* substitutional vanadium on an tungsten site in a-W2N, mean across local environments, one per site: PBEsol on r²SCAN geometries (remark: not checked against measurements; a learned potential made the glass) substitutional energy with respect to bulk vanadium and bulk tungsten -0.57 eV
* gas-phase reaction Sn(NEtMe)4 → Sn(NHMe)(NEtMe)3 + C2H4: ωB97M(2)//PBE0-D3(BJ) (remark: not checked against measurements) Δ‡H at 298 K (one step) 261.1 kJ/mol
* amorphous form of Ga2O3, Ga atom (bonded to 4 O; 3.12 Å from the defect) at an O vacancy holding one H (charge +1; as H on metal; the missing O was bonded to 3 Ga; nearest metals Ga at 1.7 Å, Ga at 2.0 Å, Ga at 2.0 Å, Ga at 2.9 Å and Ga at 3.1 Å): r2SCAN (remark: not checked against measurements; a learned potential made the glass; without the cell's charged background, about 0.2 eV higher per unit of positive charge; with the core hole its sign may differ) initial-state contribution to the Ga 1s binding energy shift from the average over Ga atoms in the defect-free film 0.49 eV, change in the atom's initial-state Ga 1s binding energy on introducing the defect 0.04 eV
* atomic fluorine on the aluminum-terminated (100) facet of the CuAl2 θ phase (one adatom per cell), terminated with the top layer 1.09 Å above the next ((Al)) layer, surface cell area 115 Å²: r2SCAN (remark: the bare face reconstructs in this cell) mean interatomic distance of bonded Al–F pairs linking added atoms and substrate 1.67 Å